Calculated properties

Crystal; System; Functional; Remark; Result
solid C3H9NOSi (SMILES CC(C)=NO[SiH3]); molecular crystal, space group P21/c, 4 formula units per primitive cell; r²SCAN-D4//rev-vdW-DF2; the same calculation in rev-vdW-DF2 missed its lab check on differences between like compounds; "energy of sublimation in the static-lattice approximation 60.6 kJ/mol; sublimation enthalpy ΔH_sub at 298 K 55.0 kJ/mol; ΔE_disp (D4 part of the static sublimation energy) 31.1 kJ/mol"
Zr(NO3)4 in the solid state; molecular solid, P21/c, 4 f.u. per primitive cell, assumed isostructural with the titanium analogue; r²SCAN+rVV10//rev-vdW-DF2; the same calculation in rev-vdW-DF2 missed its lab check on differences between like compounds; "energy of sublimation in the static-lattice approximation 102.7 kJ/mol; sublimation enthalpy ΔH_sub at 298 K 97.3 kJ/mol"
solid Al(C7H19Si2)2(C5H11Si) (C7H19Si2 has SMILES C[Si](C)(C)[CH-][Si](C)(C)C, C5H11Si has SMILES [CH-]=C[Si](C)(C)C); 2 formula units per primitive cell of the P-1 molecular crystal; rev-vdW-DF2; "this method missed its lab check on differences between like compounds; this functional's sublimation energies depend on the pseudopotentials"; "energy of sublimation in the static-lattice approximation 137.3 kJ/mol; molar enthalpy of sublimation at T = 298 K, taken as the electronic sublimation energy minus 2RT 132.4 kJ/mol; static sublimation energy without molecular relaxation 144.4 kJ/mol; conformational energy change from the in-crystal to the relaxed gas-phase geometry -7.1 kJ/mol"
crystalline Cu(acac)2; 2 formula units per primitive cell of the P21/c molecular crystal; rev-vdW-DF2; "this method missed its lab check on differences between like compounds; this functional's sublimation energies depend on the pseudopotentials"; "energy of sublimation in the static-lattice approximation 129.0 kJ/mol; sublimation enthalpy ΔH_sub at 298 K 124.7 kJ/mol; static sublimation energy without molecular relaxation 136.7 kJ/mol; conformational energy change from the in-crystal to the relaxed gas-phase geometry -7.6 kJ/mol"
the sublimation 1/2 Zn2(C5H15N2Si)2(Et)2(s) → ZnC7H20N2Si(g) (C5H15N2Si has SMILES CN(C)[N-][Si](C)(C)C); molecular crystal, space group P-1, 1 formula unit per primitive cell, an ordered model of a disordered crystal; PBE0-D4//rev-vdW-DF2; the same calculation in rev-vdW-DF2 missed its lab check on differences between like compounds; "energy of sublimation in the static-lattice approximation 105.9 kJ/mol; molar enthalpy of sublimation at T = 298 K, taken as the electronic sublimation energy minus 2RT 101.0 kJ/mol"
solid Al(C4H10NO)(tBu)2 (C4H10NO has SMILES CNCCC[O-]); molecular crystal, space group Pbcn, 8 formula units per primitive cell, hypothetical packing copied from the Ga analogue; r²SCAN+rVV10//rev-vdW-DF2; the same calculation in rev-vdW-DF2 missed its lab check on differences between like compounds; "energy of sublimation in the static-lattice approximation 119.1 kJ/mol; molar enthalpy of sublimation at T = 298 K, taken as the electronic sublimation energy minus 2RT 114.1 kJ/mol"
sublimation Hf2(NMe2)8(s) → Hf2(NMe2)8(g); 2 formula units per primitive cell of the C2/c molecular crystal; rev-vdW-DF2; "this method missed its lab check on differences between like compounds; this functional's sublimation energies depend on the pseudopotentials"; "energy of sublimation in the static-lattice approximation 145.5 kJ/mol; sublimation enthalpy ΔH_sub at 298 K 142.7 kJ/mol; static sublimation energy without molecular relaxation 149.2 kJ/mol; conformational energy change from the in-crystal to the relaxed gas-phase geometry -3.7 kJ/mol"
solid Ta(C9H20N3)(NMe2)4 (C9H20N3 has SMILES CCN=C([N-]C(C)(C)C)N(C)C); 4 formula units per primitive cell of the P21/c molecular crystal; r²SCAN+rVV10//rev-vdW-DF2; the same calculation in rev-vdW-DF2 missed its lab check on differences between like compounds; "energy of sublimation in the static-lattice approximation 132.5 kJ/mol; sublimation enthalpy ΔH_sub at 298 K 129.7 kJ/mol"
solid In(C15H27P2) (C15H27P2 has SMILES CC(C)(C)c1pc(C(C)(C)C)c(C(C)(C)C)[p-]1); type: molecular crystal, space group: P-1, Z (primitive): 2, model: ordered (actual crystal disordered); rev-vdW-DF2; "this method missed its lab check on differences between like compounds; this functional's sublimation energies depend on the pseudopotentials"; "energy of sublimation in the static-lattice approximation 125.7 kJ/mol; molar enthalpy of sublimation at T = 298 K, taken as the electronic sublimation energy minus 2RT 120.7 kJ/mol; static sublimation energy without molecular relaxation 129.9 kJ/mol; conformational energy change from the in-crystal to the relaxed gas-phase geometry -4.2 kJ/mol"
sublimation Al2(NMe2)4(Me)2(s) → Al2(NMe2)4(Me)2(g); hypothetical molecular crystal built by substitution in the Ga analogue's structure, P21/c, 4 f.u. in the primitive cell, crystallographic disorder replaced by an ordered arrangement; r²SCAN+rVV10//rev-vdW-DF2; the same calculation in rev-vdW-DF2 missed its lab check on differences between like compounds; "energy of sublimation in the static-lattice approximation 109.8 kJ/mol; molar enthalpy of sublimation at T = 298 K, taken as the electronic sublimation energy minus 2RT 104.8 kJ/mol"
sublimation 2 Zn(C4H7O2)2(s) → Zn2C16H28O8(g) (C4H7O2 has SMILES CC(C)C(=O)[O-]); chain structure, space group P21, 4 formula units per primitive cell; r²SCAN+rVV10//rev-vdW-DF2; "the same calculation in rev-vdW-DF2 missed its lab check on differences between like compounds; the volume may be wrong, to judge by measurements"; "energy of sublimation in the static-lattice approximation 254.9 kJ/mol; molar enthalpy of sublimation at T = 298 K, taken as the electronic sublimation energy minus 2RT 249.9 kJ/mol"
solid Mo(C5H5)(CF3)(CO)3 (CF3 has SMILES F[C-](F)F); molecular crystal, space group P1, 1 formula unit per primitive cell; PBE0-D4//rev-vdW-DF2; the same calculation in rev-vdW-DF2 missed its lab check on differences between like compounds; "energy of sublimation in the static-lattice approximation 87.3 kJ/mol; sublimation enthalpy ΔH_sub at 298 K 82.4 kJ/mol; ΔE_disp (D4 part of the static sublimation energy) 79.5 kJ/mol"
W(C2H4)2(CO)4 in the solid state; molecular crystal, space group Aea2, 2 formula units per primitive cell; rev-vdW-DF2; "this method missed its lab check on differences between like compounds; this functional's sublimation energies depend on the pseudopotentials"; "energy of sublimation in the static-lattice approximation 78.3 kJ/mol; sublimation enthalpy ΔH_sub at 298 K 72.7 kJ/mol; static sublimation energy without molecular relaxation 78.7 kJ/mol; conformational energy change from the in-crystal to the relaxed gas-phase geometry -0.4 kJ/mol"
sublimation Ga2(C4H7O2)2(Et)4(s) → Ga2(C4H7O2)2(Et)4(g) (C4H7O2 has SMILES CC(=O)C(C)[O-]); hypothetical molecular crystal built by substitution in the Al analogue's structure, P-1, 2 f.u. in the primitive cell, crystallographic disorder replaced by an ordered arrangement; rev-vdW-DF2; "this method missed its lab check on differences between like compounds; this functional's sublimation energies depend on the pseudopotentials"; "energy of sublimation in the static-lattice approximation 134.2 kJ/mol; molar enthalpy of sublimation at T = 298 K, taken as the electronic sublimation energy minus 2RT 129.2 kJ/mol; static sublimation energy without molecular relaxation 140.4 kJ/mol; conformational energy change from the in-crystal to the relaxed gas-phase geometry -6.2 kJ/mol"
SbCl5 in the solid state; molecular crystal, space group C2221; rev-vdW-DF2; "this method missed its lab check on differences between like compounds; this functional's sublimation energies depend on the pseudopotentials"; "energy of sublimation in the static-lattice approximation 62.0 kJ/mol; sublimation enthalpy ΔH_sub at 298 K 57.1 kJ/mol; static sublimation energy without molecular relaxation 62.2 kJ/mol; conformational energy change from the in-crystal to the relaxed gas-phase geometry -0.2 kJ/mol"
sublimation 1/2 Al2(C7H16NO2)2(Me)4(s) → AlC9H22NO2(g) (C7H16NO2 has SMILES COCCNCC(C)(C)[O-]); 2 formula units per primitive cell of the P-1 molecular crystal; r²SCAN+rVV10//rev-vdW-DF2; the same calculation in rev-vdW-DF2 missed its lab check on differences between like compounds; "energy of sublimation in the static-lattice approximation 145.8 kJ/mol; molar enthalpy of sublimation at T = 298 K, taken as the electronic sublimation energy minus 2RT 140.8 kJ/mol"
sublimation 1/2 Ti2(OiPr)6Cl2(s) → TiC9ClH21O3(g); molecular lattice, space group P43212, primitive-cell Z = 4; PBE0-D4//rev-vdW-DF2; the same calculation in rev-vdW-DF2 missed its lab check on differences between like compounds; "energy of sublimation in the static-lattice approximation 96.2 kJ/mol; sublimation enthalpy ΔH_sub at 298 K 91.7 kJ/mol"
sublimation 1/2 Al2(C7H13N2)2(Me)4(s) → AlC9H19N2(g) (C7H13N2 has SMILES CC(C)[N-]C1=NCCC1); 2 formula units per primitive cell of the P21/c molecular crystal; rev-vdW-DF2; "this method missed its lab check on differences between like compounds; this functional's sublimation energies depend on the pseudopotentials"; "energy of sublimation in the static-lattice approximation 127.3 kJ/mol; sublimation enthalpy ΔH_sub at 298 K 120.2 kJ/mol"
solid Zn(tmeda)(C3F5O2)(Et) (C3F5O2 has SMILES O=C([O-])C(F)(F)C(F)(F)F); 4 formula units per primitive cell of the P21/c molecular crystal; PBE0-D4//rev-vdW-DF2; the same calculation in rev-vdW-DF2 missed its lab check on differences between like compounds; "energy of sublimation in the static-lattice approximation 107.5 kJ/mol; molar enthalpy of sublimation at T = 298 K, taken as the electronic sublimation energy minus 2RT 102.6 kJ/mol; ΔE_disp (D4 part of the static sublimation energy) 91.7 kJ/mol"
solid Sn(C9H18NO)(hmds) (C9H18NO has SMILES CC(C)(C)N=C([O-])C(C)(C)C); 4 formula units per primitive cell of the P21/c molecular crystal; r²SCAN+rVV10//rev-vdW-DF2; the same calculation in rev-vdW-DF2 missed its lab check on differences between like compounds; "energy of sublimation in the static-lattice approximation 122.4 kJ/mol; molar enthalpy of sublimation at T = 298 K, taken as the electronic sublimation energy minus 2RT 117.5 kJ/mol"
solid Mo(C8H10)(CO)3 (C8H10 has SMILES Cc1cccc(C)c1); molecular solid, P21/m, 2 f.u. per primitive cell, assumed isostructural with the chromium analogue; r²SCAN-D4//rev-vdW-DF2; the same calculation in rev-vdW-DF2 missed its lab check on differences between like compounds; "energy of sublimation in the static-lattice approximation 105.3 kJ/mol; sublimation enthalpy ΔH_sub at 298 K 99.3 kJ/mol; ΔE_disp (D4 part of the static sublimation energy) 52.8 kJ/mol"
sublimation of WOCl4; chain structure, space group I4, 1 formula unit per primitive cell; r²SCAN-D4//rev-vdW-DF2; the same calculation in rev-vdW-DF2 missed its lab check on differences between like compounds; "energy of sublimation in the static-lattice approximation 97.6 kJ/mol; sublimation enthalpy ΔH_sub at 298 K 92.9 kJ/mol; ΔE_disp (D4 part of the static sublimation energy) 40.6 kJ/mol"
solid Ti(C8H16O2S)2 (C8H16O2S has SMILES CC(C)([O-])CSCC(C)(C)[O-]); 2 formula units per primitive cell of the C2/c molecular crystal; r²SCAN+rVV10//rev-vdW-DF2; the same calculation in rev-vdW-DF2 missed its lab check on differences between like compounds; "energy of sublimation in the static-lattice approximation 138.1 kJ/mol; molar enthalpy of sublimation at T = 298 K, taken as the electronic sublimation energy minus 2RT 133.2 kJ/mol"
solid Sn(PMe3)2Cl4; molecular crystal, space group P21/c, 2 formula units per primitive cell; rev-vdW-DF2; "this method missed its lab check on differences between like compounds; this functional's sublimation energies depend on the pseudopotentials"; "energy of sublimation in the static-lattice approximation 158.6 kJ/mol; sublimation enthalpy ΔH_sub at 298 K 153.3 kJ/mol; static sublimation energy without molecular relaxation 165.2 kJ/mol; conformational energy change from the in-crystal to the relaxed gas-phase geometry -6.6 kJ/mol"
the sublimation Ga2(dmae)2Cl4(s) → Ga2(dmae)2Cl4(g); molecular crystal, space group P21/c, 2 formula units per primitive cell; r²SCAN+rVV10//rev-vdW-DF2; the same calculation in rev-vdW-DF2 missed its lab check on differences between like compounds; "energy of sublimation in the static-lattice approximation 151.2 kJ/mol; sublimation enthalpy ΔH_sub at 298 K 146.1 kJ/mol"
the sublimation 2 In(C4H7)3(s) → In2C24H42(g) (C4H7 has SMILES C=C([CH2-])C); chain structure, space group P21/c, 4 formula units per primitive cell; rev-vdW-DF2; "this method missed its lab check on differences between like compounds; this functional's sublimation energies depend on the pseudopotentials"; "energy of sublimation in the static-lattice approximation 202.0 kJ/mol; molar enthalpy of sublimation at T = 298 K, taken as the electronic sublimation energy minus 2RT 197.0 kJ/mol"
solid Ni(C12H28NP2SeTe)2 (C12H28NP2SeTe has SMILES CC(C)P(=[Se])(N=P([Te-])(C(C)C)C(C)C)C(C)C); molecular crystal, SG P-1, 1 f.u./primitive cell; PBE0-D4//rev-vdW-DF2; the same calculation in rev-vdW-DF2 missed its lab check on differences between like compounds; "energy of sublimation in the static-lattice approximation 193.5 kJ/mol; sublimation enthalpy ΔH_sub at 298 K 191.7 kJ/mol; ΔE_disp (D4 part of the static sublimation energy) 220.7 kJ/mol"
sublimation Zn2(C9H18NO)2(Et)2(s) → Zn2(C9H18NO)2(Et)2(g) (C9H18NO has SMILES CC1(C)CCCC(C)(C)N1[O-]); 2 formula units per primitive cell of the C2/c molecular crystal; r²SCAN+rVV10//rev-vdW-DF2; the same calculation in rev-vdW-DF2 missed its lab check on differences between like compounds; "energy of sublimation in the static-lattice approximation 151.9 kJ/mol; molar enthalpy of sublimation at T = 298 K, taken as the electronic sublimation energy minus 2RT 147.0 kJ/mol"
crystalline Ga(acac)3; molecular solid, P21/c, 4 f.u. per primitive cell, assumed isostructural with the aluminum analogue; r²SCAN+rVV10//rev-vdW-DF2; the same calculation in rev-vdW-DF2 missed its lab check on differences between like compounds; "energy of sublimation in the static-lattice approximation 150.7 kJ/mol; sublimation enthalpy ΔH_sub at 298 K 145.5 kJ/mol"
sublimation Pr(C2H12B2N)3(s) → Pr(C2H12B2N)3(g) (C2H12B2N has SMILES [BH3-][N+]([BH3-])(C)C); one-dimensional polymer, space group P21/c, primitive-cell Z = 4; rev-vdW-DF2; "this method missed its lab check on differences between like compounds; this functional's sublimation energies depend on the pseudopotentials"; "energy of sublimation in the static-lattice approximation 223.2 kJ/mol; molar enthalpy of sublimation at T = 298 K, taken as the electronic sublimation energy minus 2RT 218.3 kJ/mol"
sublimation 1/2 Ga2(NMe2)4(Me)2(s) → GaC5H15N2(g); type: molecular crystal, space group: P21/c, Z (primitive): 4, model: ordered (actual crystal disordered); r²SCAN-D4//rev-vdW-DF2; the same calculation in rev-vdW-DF2 missed its lab check on differences between like compounds; "energy of sublimation in the static-lattice approximation 141.1 kJ/mol; sublimation enthalpy ΔH_sub at 298 K 135.9 kJ/mol"
solid BF3; molecular crystal, space group P-1, 8 formula units per primitive cell; rev-vdW-DF2; "this method missed its lab check on differences between like compounds; this functional's sublimation energies depend on the pseudopotentials"; "energy of sublimation in the static-lattice approximation 26.8 kJ/mol; sublimation enthalpy ΔH_sub at 298 K 22.1 kJ/mol; static sublimation energy without molecular relaxation 26.9 kJ/mol; conformational energy change from the in-crystal to the relaxed gas-phase geometry -0.2 kJ/mol"